DFT results

KNaTaWO6 in P4bm was studied in r2SCAN, where its r2SCAN plasma frequency equals 3.86 eV, its r2SCAN resistivity of a square wire of width 8 nm at room temperature equals 37.0 micro-ohm cm, its phonon-limited resistivity at 77 K from the Ziman formula (r2SCAN) equals 1.52 micro-ohm cm, its electron transport lifetime τtr at room temperature (Drude model, r2SCAN) equals 16.9 fs, its temperature coefficient of the phonon-limited resistivity at room temperature in r2SCAN equals 0.475 % per K and its ρ_max/ρ_min over crystal directions in r2SCAN equals 1.19.
GaCuGe2P4 in P-42m (temperature: 300) was studied in r2SCAN+rVV10, where its c-axis lattice thermal conductivity at room temperature from the Boltzmann transport equation with r2SCAN equals 56.94 W/(m K) and its isotope effect P = κ_pure/κ_nat − 1 on the lattice thermal conductivity at room temperature in vdW-corrected r2SCAN equals 11.2 %.
Within r2SCAN+rVV10, MnAlSi in P4/mmm is found to have a separation ΔE between the top valence band and the next lower band at the hole band edge of 0.62 eV, a minimum splitting between the top two valence bands near the VBM of 0.51 eV and a magnitude of the exchange splitting of the valence band edge of 0.00 eV.
Al4Ga3Cu3 in Im-3m was studied in r2SCAN, where its ρ equals 5.38 g/cm^3, its decomposition energy (negative if stable) equals 141 meV atom⁻¹, its cohesive energy per atom equals 3.48 eV per atom and its N(EF) equals 0.29 per eV per atom.
Within r2SCANh, Ti9SiO20 in Cmmm is found to have a net magnetic moment μ of 0.0 μB/atom.
RhNa9Si6O18 in R3c was studied in a learned potential, harmonic, on a structure that the potential relaxed and DFT didn't, where its minimum optical mode frequency at Γ from a machine-learning force field (MLFF, imaginary modes negative) equals 68 cm^-1, its ML-potential frequency of the top Gamma-point phonon excluding the LO shift equals 1159 cm^-1, its minimum phonon frequency over cell-doubling q-points with a machine-learned interatomic potential (negative values denote imaginary frequencies) equals 77 cm^-1, its most negative phonon frequency (MLIP, 0 if no imaginary modes) equals 0 cm^-1, its MLIP maximum phonon frequency equals 1159 cm^-1 and its MLIP-predicted mean phonon wavenumber equals 432 cm^-1.
Within r2SCAN, GaPr4La2Li2 in I4/mmm is found to have an ω_max(Γ) without LO-TO splitting of 289 cm^-1, a lowest optical phonon frequency of 35 cm^-1 and a frequency ω for in-phase motion of lanthanum and its periodic copies of 65 cm^-1.
Within r2SCAN+rVV10, NaGaTe2 in P3m1 is found to have a V/N of 31 Å³/atom.
Within the Boltzmann equation for a metal (on r2SCAN's electron-phonon coupling, with PBEsol's spin-orbit correction), ZrSiTe in P4/nmm (spin-orbit: if heavy) is found to have a resistivity due to phonon scattering at room temperature, calculated with the r2SCAN functional and any correction for spin-orbit interaction of 25.69 micro-ohm cm, a phonon contribution to the resistivity at room temperature along the best-conducting axis of 17.82 micro-ohm cm, a resistivity anisotropy ρ_max/ρ_min of 12.46, a r2SCAN electron mean free path at room temperature, including any spin-orbit correction of 13.8 nm, a r2SCAN Drude scattering time τ of electrons at room temperature, including any SOC correction of 22.1 fs and an electrical resistivity of a square nanowire 8 nm wide at room temperature (r2SCAN, with any SOC correction) of 43.2 micro-ohm cm.
Within HSE06, CuGe2O5 in Pmma is found to have a calculated smallest direct band-gap energy Eg,dir of 4.17 eV.
the (100) CdCu2GeSe2S2 surface in C2 was studied in r2SCAN (remark: may be polar), where its surface formation energy equals 0.9 J m-2.
Within r2SCAN, Ba2GeP4 in I-42d is found to have a net magnetic moment μ of 0.0 μB/atom.
Cd3SeS2 in I4/mmm was studied in G0W0@HSE06 with spin-orbit coupling, where its signed inversion gap at the G0W0 level (negative when bands are inverted) equals 2.19 eV and its G0W0 class margin equals 2.19 eV.
Zr2Y2O7 in P-1 was studied in r2SCAN, where its r2SCAN electronic dielectric constant equals 4.26.
Within linear response in r2SCAN, Sn2HgCu5Te4Se4 in P2 is found to have an electron-phonon coupling constant λ (r2SCAN) of 0.16.
the (210) Nb2TiHf surface in F-43m was studied in r2SCAN, where its surface formation energy equals 2.0 J m-2.
Within r2SCAN, AlReSi in Fdd2 is found to have a net magnetic moment μ of 0.0 μB/atom.
Within r2SCAN, Ba6LaYB6O18 in R-3 is found to have a bulk modulus B of 71 GPa.
Zr2Mg in R-3m was studied in r2SCAN, where its E_form equals 0.0 eV per atom.
NaPtGa2Al4 in P4/mmm was studied in r2SCAN, where its bulk resistivity at room temperature equals 12 micro-ohm cm.
ZnO3H4 in P1 was studied in a learned potential, harmonic, on a structure that the potential relaxed and DFT didn't, where its ZPE (MLIP) equals 193.8 meV atom⁻¹.
Within r2SCAN+DMFT at 600 K, VO2 in I4/m (double counting: following, bands: r2scan, kelvin: 600) is found to have a relative resistivity variation (assumed scattering rate 1/τ → 0.1/τ) of 21 % and a κel (DMFT, PM phase, T = 600 K) of 1.9 W/(m K).
CdSb2 in P2_1/c was studied in Boltzmann equation in r2SCAN+rVV10, where its off-diagonal share of the lattice thermal conductivity at room temperature from r2SCAN Boltzmann transport equals 4.00 %, its r2SCAN Boltzmann-transport lattice thermal conductivity anisotropy (highest/lowest direction) at room temperature equals 1.49, its lattice contribution to the thermal conductivity along the least conducting axis at room temperature, calculated by solving the BTE with the r²SCAN functional equals 2.17 W/(m K), its average phonon linewidth-to-frequency ratio at room temperature from the Boltzmann transport equation with r2SCAN equals 2.00 % and its directionally averaged lattice thermal conductivity κL at room temperature from the r2SCAN phonon BTE equals 2.60 W/(m K).
Within r2SCAN, ScCdCuTl2Te4 in Cm is found to have a V/N of 31 Å³/atom.